Calculations on an O atom (bonded to 2 In, 1 Ga and 1 Zn; 3.12 Å from the defect) at an O vacancy (charge 0; the missing O was bonded to 2 Ga and 1 Zn; nearest metals Zn at 1.6 Å, Ga at 1.7 Å, Ga at 2.3 Å, Ga at 2.8 Å and Zn at 3.7 Å) in amorphous In-Ga-Zn-O (In:Ga:Zn = 1:2:1) with LAK on r²SCAN geometries (remark: such values missed their lab check; a learned potential made the glass) yield a NQCC C_Q for ¹⁷O of 1.68 MHz.
With HSE06 on r²SCAN geometries, we obtain for a Ga atom (with a share of the trapped electrons; neighbours O at 1.87, 1.98 and 2.02 Å; nearest metal Ga at 2.55 Å; 1.49 Å from the defect) at an O vacancy (charge 0; the missing O was bonded to 3 Ga; nearest metals Ga at 1.5 Å, Ga at 1.7 Å, Ga at 2.9 Å, Ga at 3.0 Å and Zn at 3.5 Å) in a-GaZnO (Ga:Zn = 5:1) (remark: such values missed their lab check; a learned potential made the glass) a C_Q(⁷¹Ga) of -25.4 MHz and an asymmetry ηQ of the quadrupole coupling tensor of 0.64.
With r²SCAN, we obtain for an N dangling bond (backed by two Si and one Ga) with added H near the interface of Si3N4 on the polar faces of GaN (1.1 Å into the amorphous Si3N4 from interface 1, the Ga face, (0001), of GaN against Si3N4) (remark: one site in one model; a lower structure may be missing; not checked against measurements) an Eb vs. free H atom (EF = Ev + Eg/2 in GaN, > 0 if bound) of 3.99 eV and a BE w.r.t. free H atom (positive = bound, EF at GaN CB edge) of 2.81 eV.
With r²SCAN+rVV10, we obtain for the band of the Si-N stretch of NH2 bonded to Si (mixed with the motion of the slab's own bonds; one mode per cell) at the reacting site after the step N-HfCl2(NH2)* + NH3 → N-HfCl(NH2)2* + HCl (earlier: HfCl4 binds at N-H and loses Cl as HCl, then NH3 replaces the grafted group's Cl with NH2, releasing HCl) on β-Si₃N₄(0001) covered with NH₂ (6.0 nm⁻²) and NH (6.0 nm⁻²) (supercell cross-section 1.5 nm²) (remark: not checked against measurements; the product may have lower forms; less sure, as it couples to atoms that were held) an IR band intensity per simulation cell (electric field along the surface normal) of 6.9 km/mol.
With r²SCAN+rVV10, we obtain for the ligand transfer Cl* + Htfac → tfac* + HCl (tfac = trifluoroacetylacetonate), which hands tfac to a top Cu atom (originally bonded to 3 Cl) on CuCl(110) (1.60 nm² cell) (remark: the whole slab distorted, so it may not be the real surface) a length of the newly formed O-Cu bond in the product of 2.17 Å.
Calculations on Hf–O bond cleavage of the Hf(OH)₃–OAl(OH)₂(H₂O) cluster (a doped/mixed HfO₂ model) by H₂O₂ in water, O–O bond retained (3 additional explicit water molecules, 1 M etchant, alternative to the lowest pathway found, incoming group binds to the metal first) with ωB97M-V/C-PCM//B3LYP-D4 (remark: this method missed its lab check; the metal has fewer neighbors than in many solids, so may react far more easily than its film; the metal may hold too few waters; ωB97M-V's barriers on metals are below measured ones; forms with a further bridge, which can be much lower, were left out) yield a maximum Gibbs energy rise from the reactants or any minimum to a later transition state at 25 °C of 54.9 kJ/mol.
Calculations on the reaction H(surface) + HI(g) → I(surface) + H2(g) on 4H-SiC(0001), with one H on each top Si atom, after replacing 9.2 H per nm² by I (0.98 nm² cell) with rev-vdW-DF2//r²SCAN+rVV10 (remark: r2SCAN+rVV10 missed its lab check on metals; a rebuilt layer, which a real surface needn't reach; on the hexagonally stacked one of this polytype's two terraces) yield a coverage-averaged reaction energy, 0 → this coverage of 0.15 eV and a mean energy change of the reaction on going from 6.1 nm⁻² to this coverage of 1.32 eV.
With r²SCAN on r²SCAN+rVV10 geometries, we obtain for the reaction P-O + H2S → P-SH + H-O of one molecule with one P-O bond in PSG with a 1:8 P:Si atomic ratio (modeled as Si₃₂P₄O₇₄) (local environment of one typical 1.56 Å bond: 4 O around the attacked P, 1 P and 1 Si around the departing O, with a 153° bond angle at the latter) (remark: not checked against measurements; the glass is a bond-switching model) an energy of the pre-reaction complex relative to the gas-phase molecule and the bare glass of 0.65 eV.